{"compound": "AlZr4", "space_group": "I4/m, no. 87", "system": "(110) face, 5.0 Å film", "method": "r²SCAN+SOC", "WF [eV]": 3.28}
{"compound": "NiZrSi2", "space_group": "Cmcm, no. 63", "system": "(001) face, 3.8 Å film", "method": "BEEF-vdW", "WF [eV]": 4.77}
{"compound": "Zn5Cu4Pd", "system": "film, in (110) orientation,, about 8 Å thick, with Al for the outermost Zn", "method": "SG4", "WF [eV]": 4.64}
{"compound": "In5Y4Ba", "space_group": "P4/mmm, no. 123", "system": "(110) face, 8.0 Å film", "method": "WC", "WF [eV]": 3.05}
{"compound": "FeCr4Nb5", "space_group": "P4/mmm, no. 123", "system": "(101) face, 12.0 Å film", "method": "PBEsol", "WF [eV]": 3.78}
{"compound": "Cu3Pt3Co", "space_group": "R3m, no. 160", "system": "(11-20) face, 6.6 Å film", "method": "LDA", "WF [eV]": 5.00}
{"compound": "Ru2TaGe", "system": "film, in (100) orientation,, about 8 Å thick (on the ordered crystal's own axes), with Cu for the outermost Ru", "method": "PBEsol", "WF [eV]": 4.42}
{"compound": "Au3BaGe", "system": "film, in (100) orientation,, about 12 Å thick (on the ordered crystal's own axes)", "method": "vdW-DF2", "WF [eV]": 4.06}
{"compound": "AlTa3", "system": "film, in (010) orientation,, about 10 Å thick (on the ordered crystal's own axes)", "method": "r2SCAN", "WF [eV]": 4.47}
{"compound": "Sc2IrPt", "space_group": "P4/mmm", "system": "(110) surface, 9.1 Å film", "method": "HSE06", "WF [eV]": 4.05}
{"compound": "KNa2", "space_group": "P63/mmc", "system": "(10-10) surface, 12.7 Å film", "method": "r2SCAN", "WF [eV]": 2.42}
{"compound": "Sn3Cu2", "space_group": "R-3c, no. 167", "system": "(0001) face, 10.5 Å film", "method": "HSE06", "WF [eV]": 4.22}
{"compound": "GaRh2YSi", "space_group": "P4/nmm, no. 129", "system": "(100) face, 8.1 Å film", "method": "LDA", "WF [eV]": 4.33}
{"compound": "Ir2NbTiY", "space_group": "I-4m2, no. 119", "system": "(100) face, 8.6 Å film", "method": "PBEsol", "WF [eV]": 4.09}
{"compound": "Al6IrSi2", "space_group": "P-62m, no. 189", "system": "(10-10) face, 17.3 Å film", "method": "LDA", "WF [eV]": 3.99}
{"compound": "CuAg4", "system": "film, in (001) orientation,, about 9 Å thick ({111} on the underlying cubic axes), with Li for the outermost Ag", "method": "r2SCAN", "WF [eV]": 3.54}
{"compound": "Hf5TiN5", "space_group": "C2/m", "system": "(100) surface, 14.1 Å film", "method": "HSE06", "WF [eV]": 3.24}
{"compound": "Pt5RhTa6", "space_group": "Immm, no. 71", "system": "(001) face, 17.8 Å film", "method": "SCAN+rVV10", "WF [eV]": 4.69}
{"compound": "Bi2In3Ba", "space_group": "C2/m, no. 12", "system": "(001) face, 7.9 Å film", "method": "PBEsol", "WF [eV]": 2.97}
{"compound": "delta-Ni2Al3", "system": "(11-20) face, 4.0 Å film", "method": "r²SCAN+rVV10", "WF [eV]": 4.69}
{"compound": "Nb3Ru4Cu", "space_group": "I4/mmm", "system": "(100) surface, 8.8 Å film", "method": "r²SCAN+rVV10+SOC", "WF [eV]": 4.66}
{"compound": "ZnSc6Se5", "space_group": "C2/m, no. 12", "system": "(010) face, 5.7 Å film", "method": "PBEsol", "WF [eV]": 3.26}
{"compound": "MgZrPd2", "system": "(110) film, about 9 Å thick, with Sn for the outermost Mg", "method": "PBEsol", "WF [eV]": 4.20}
{"compound": "Al4Ni3Ru2Ti", "system": "film, in (110) orientation,, about 8 Å thick, with Si for the outermost Al", "method": "HSE06", "WF [eV]": 4.69}